Calculated properties

DFT (r2SCAN) predicts that the copper magnesium titanium oxide Cu₂MgTiO₄ (space group C2/m) has a cell volume per atom of 11.3 A^3/atom.